nickel grain-boundary diffusion along the CSL Σ5 (210)[001] symmetric tilt boundary in face-centred cubic copper by PBEsol (remark: the same calculation in r2SCAN missed its lab check; may depend on the cell's width) -> activation energy including any defect formation (along [001]) 0.93 eV, activation energy in the easiest direction minus the bulk's -1.46 eV, activation energy in the easiest direction minus the bulk's, plus the segregation energy -1.45 eV